Simulation summary

According to r2SCAN+rVV10, HfO2(110) (Fm-3m) (distorted by relaxation) on a Cu(110) (Fm-3m) substrate (remark: this method missed its lab check) has an electronic permittivity of the film along the normal of 4.95.